Computed values

| crystal | system | method | remark | result |
|---|---|---|---|---|
| amorphous multicomponent oxide with In, Ga and Zn cations in a mole ratio of 1:3:2 | Zn atom (neighbours O at 2.01, 2.04, 2.10, 2.10 and 2.19 Å; nearest metal Zn at 3.01 Å), defect-free, melt-quenched sample 5 | r²SCAN ΔSCF | not checked against measurements; a learned potential made the glass | ΔE$_B$(Zn 2p) with respect to the pristine-film Zn average -0.07 eV |
| amorphous InGaZnO4 of low density (4.75 g/cm³) | metal with a share of the trapped electrons at an O vacancy holding one H (charge -1; with two electrons trapped on metals) | LAK ΔSCF on r²SCAN geometries | not checked against measurements; a learned potential made the glass; without the cell's charged background, about 0.2 eV higher per unit of positive charge; some sites may ionize in a larger cell; most sites are probably less stable than at charge +1 | mean Zn 2p core-level binding-energy shift over 4 Zn sites (relative to the Zn mean in the defect-free film) -0.23 eV; minimum Zn 2p core-level binding-energy shift over 4 Zn sites (relative to the Zn mean in the defect-free film) -0.91 eV; Zn 2p chemical shift with respect to the average Zn 2p binding energy in the defect-free film, highest of 4 sites where that atom is zinc 0.42 eV |